DFT results

- CsZn₂(BO₃)Cl₂ (space group R32): r²SCAN+rVV10 shear modulus 12 GPa, Young's modulus 34 GPa
- Na₅Fe₃O₈ (space group P4₃2₁2): DFT-r2SCAN largest atomic moment 3.82 μB, magnetisation 0.00 T, lead of parallel spins over the best other order -55 meV per magnetic atom